compound & symmetry & case & method & remark & result \\
\hline
bare W(110) versus amorphous Si3N4 with 4.3 NH2 and 4.3 NH per nm² & - & initial uptake of dicarbonyl(methylcyclopentadienyl)(nitrosyl)molybdenum after the inhibitor bis(dimethylamino)dimethylsilane (100 Pa; a full layer wherever it stays), precursor at 10 Pa & transition-state theory on rev-vdW-DF2//r2SCAN+rVV10 (no better than guessing on published processes) & this method missed its lab check on sticking probabilities; first steps on ideal surfaces, not a film's selectivity; one patch of a glass that a learned potential made; the slab has a lower form; this approach missed its lab check on selectivity; uptake on W(110) is rough & log10 of the ratio of the uptake rate on W(110) to that on Si$_{3}$N$_{4}$ at 150 °C 7.4; log10 of the ratio of the uptake rate on W(110) to that on Si$_{3}$N$_{4}$ at 250 °C 5.3; log10 of the ratio of the uptake rate on W(110) to that on Si$_{3}$N$_{4}$ at 350 °C 3.9 \\
an O vacancy near the interface of amorphous Al2O3 on amorphous InGaZn4O7 & - & 0.2 Å into the amorphous InGaZn4O7 from interface 2, total charge +2, reaction: H in the O vacancy + H on a nearby anion → the vacancy + H2 & HSE06 + transition-state theory with a kT/h prefactor & one path at one site in one model; not checked against measurements & log10(k$_{forward}$ [s⁻¹]), ZPE included, at 125 °C 3.8; log10(k$_{forward}$ [s⁻¹]), ZPE included, at 400 °C 7.8; log10(k$_{rev}$/s⁻¹) with zero-point energy correction at 125 °C 1.8; log10(k$_{rev}$/s⁻¹) with zero-point energy correction at 400 °C 6.5 \\
M-phase (P21/c) Hf$_{0.5}$Zr$_{0.5}$O$_{2}$ (-111) film with 5 layers of metal ions and vacuum on both sides & - & alternately stacked hafnium and zirconium planes, uncoated & r2SCAN+rVV10 & not checked against measurements; the k-mesh can miss a band edge & average ionization potential of the two surfaces 6.83 eV; electron affinity χ (two-surface average) 2.85 eV; calculated band gap E$_{g}$ (counting any surface states) 3.98 eV \\
c-BN & - & F$_{\mathrm{N}}$, net charge +2 per defect, number density 1 x 10^20/cm^3, scattering by free charge carriers excluded & r2SCAN + T-matrix and Boltzmann transport & this method missed its lab check on dopants that give free carriers; the defect's scattering is probably a little low & k$_{L}$ (T = 200 K) 694 W/(m·K); k$_{L}$ (T = 400 K) 351 W/(m·K); k$_{L}$ (T = 600 K) 280 W/(m·K) \\
CH$_{2}$CC(C)CHCHC* dissociation into CH$_{2}$CCCHCHC* and C* on the Ni/Si-terminated NiSi(111) surface & - & - & harmonic transition-state theory on rev-vdW-DF2 & this method missed its lab check on barriers; the surface itself rearranges & common logarithm of the rate constant of the back reaction in s⁻¹ per site, at 300 °C and unit coverages 1.7 \\
CO$_{2}$ on the Si-terminated PtSi(011) surface (axes b < a < c) & - & - & rev-vdW-DF2 & - & shortest O–Si bond length between adsorbate and surface 1.70 Å; shortest C–Si bond length between adsorbate and surface 2.00 Å; maximum O–C bond distance in the adsorbate 1.43 Å \\
gaseous InCl3(NCMe) & - & NCMe: acetonitrile & PBE0-D3(BJ) & - & electric dipole moment 9.35 D; HOMO level -8.47 eV; calculated HOMO–LUMO gap 7.02 eV; zero-point correction 131.2 kJ/mol; S°(298 K) 451 J/(mol K); harmonic vibrational frequency of the most intense IR band 374 cm⁻¹ \\
wurtzite ZnO & P6$_{3}$mc, No. 186 & (V$_{\mathrm{O}}$ + V$_{\mathrm{Zn}}$) complex, charge +1, spin 1/2, about C1 symmetry, nucleus: Zn with 4 O at 1.93 to 1.99 Å, 1.99 Å from the atom with the most spin & r2SCAN on HSE06 geometries & the isotropic part lacks core polarization & isotropic hyperfine coupling constant of ⁶⁷Zn -20.2 MHz; ⁶⁷Zn anisotropic hyperfine constant b (A∥ = a + 2b) -2.38 MHz \\